DFT results

formula; symmetry; method; result; measured
Hf2TiV; No. 216; MACE-MPA-0 (machine-learned potential); lowest zone-center optical phonon frequency (negative if imaginary) -69.98 cm⁻¹; -
CdTe; -; PBEsol; "direction-averaged lattice contribution to the thermal conductivity at 300 K 6.622 W/m-K; mean phonon thermal conductivity κph at 300 K, excluding phonon-isotope scattering 6.783 W/m-K"; thermal conductivity 6.28 W/(m K)